DFT results

We ran rVV10 on Ti₂SSeTe₂ (P3m1) (remark: without LO-TO splitting) and found that its highest optical phonon frequency at Γ is 320 1/cm.
When Mg₄SSe₂Te (R3m) is calculated with PET-OMat-S (machine-learned potential) (remark: without LO-TO splitting), the highest optical phonon frequency at Γ is 348 1/cm.